Q: What does PET-OMat-S (machine-learned potential) give for ordered Sn<sub>0.5</sub>Ge<sub>1.5</sub>C (P3m1)?
A: The lowest zone-center optical phonon frequency (negative if imaginary) is 76.17 cm⁻¹.

Q: What does GGA-PBEsol give for Ni<sub>13</sub>CoIr<sub>2</sub> (P4/mmm)?
A: The lowest zone-center optical phonon frequency (negative if imaginary) is -105.9 cm⁻¹.

Task: estimate the GGA-PBEsol result for Li2HfF6 (P-31m).
Answer: lowest zone-center optical phonon frequency (negative if imaginary) 152.9 cm⁻¹, ε<sub>∞</sub> (isotropic average) 2.330, mean long-wavelength refractive index 1.526 and birefringence (n<sub>e</sub> − n<sub>o</sub>) 0.009

Task: estimate the PET-OMat-S (machine-learned potential) result for CrTa<sub>4</sub>NbSi<sub>6</sub> (P2/m).
Answer: lowest zone-center optical phonon frequency (negative if imaginary) -91.87 cm⁻¹

Q: What does PET-OMat-S (machine-learned potential) give for Fe6IrGa (R-3m)?
A: The lowest zone-center optical phonon frequency (negative if imaginary) is 100.8 cm⁻¹.

Task: estimate the SevenNet-l3i5 (machine-learned potential) result for BaSc<sub>4</sub>O<sub>7</sub> (Pmmn).
Answer: lowest zone-center optical phonon frequency (negative if imaginary) 51.53 cm⁻¹

Task: estimate the WC result for NaPbRhH<sub>6</sub> (F-43m).
Answer: lowest zone-center optical phonon frequency (negative if imaginary) 86.50 cm⁻¹

Q: What does rVV10 give for C<sub>6</sub>H<sub>10</sub>N<sub>2</sub>O<sub>4</sub> (Ibam) (at 4.5 GPa)?
A: The lowest zone-center optical phonon frequency (negative if imaginary) is 89.39 cm⁻¹.

Task: estimate the PET-OMat-S (machine-learned potential) result for FePd<sub>5</sub> (R32).
Answer: lowest zone-center optical phonon frequency (negative if imaginary) 75.77 cm⁻¹

Q: What does rVV10 give for C<sub>10</sub>H<sub>18</sub>Br<sub>2</sub>N<sub>4</sub>S<sub>2</sub>Sn (P-1) (at 3 GPa) (remark: doubtful: the cells may differ in a second way, such as a distortion that only some of them made, so their differences needn't come from the stated change)?
A: The lowest zone-center optical phonon frequency (negative if imaginary) is 51.67 cm⁻¹.

Q: What does N12 give for YGeTaO<sub>6</sub> (P312)?
A: The lowest zone-center optical phonon frequency (negative if imaginary) is 89.77 cm⁻¹, the threshold energy for strong absorption (10 per micrometer) is 4.254 eV, the reflectance R at λ = 589 nm is 13.94 %, the real part of the complex refractive index at 589 nm is 2.192, the extinction coefficient at 589 nm is 0.000 and the real part of the complex refractive index at 193 nm is 2.113.

Task: estimate the PET-OMat-S (machine-learned potential) result for Sc<sub>3</sub>CoMn<sub>2</sub> (P4/mmm).
Answer: lowest zone-center optical phonon frequency (negative if imaginary) 102.6 cm⁻¹